Calculated properties

| Crystal | System | Functional | Remark | Binding energy of occupied level 14 counted down from the HOMO, degenerate levels counted once [eV] | Binding energy of occupied level 15 counted down from the HOMO, degenerate levels counted once [eV] | Binding energy of occupied level 16 counted down from the HOMO, degenerate levels counted once [eV] | Binding energy of occupied level 17 counted down from the HOMO, degenerate levels counted once [eV] | Binding energy of occupied level 18 counted down from the HOMO, degenerate levels counted once [eV] | Binding energy of occupied level 19 counted down from the HOMO, degenerate levels counted once [eV] |
|---|---|---|---|---|---|---|---|---|---|
| gaseous AlCl2(Me-amd) | name: dichloro(N,N'-dimethylacetamidinato)aluminium | G0W0@ωB97X-D3(BJ)//ωB97X-D3(BJ) | not checked against measurements | 15.5 | 16.5 | 17.2 | 17.3 | 18.4 | 22.0 |
| gaseous GaCl2(NEt2) | name: dichloro(diethylamido)gallium | G0W0@ωB97X-D3(BJ)//ωB97X-D3(BJ) | not checked against measurements | 16.3 | 17.1 | 19.3 | 21.1 | 23.1 | 24.5 |
| gaseous InH2(NiPr2) | name: (diisopropylamido)dihydridoindium | G0W0@ωB97X-D3(BJ)//ωB97X-D3(BJ) | not checked against measurements | 17.9 | 19.6 | 22.2 | 22.6 | 24.1 | 24.3 |